- NbAl [P2₁3], with the lattice vectors of NbSn: optPBE-vdW DOS within ~0.2 eV of EF 1.080 states/eV per atom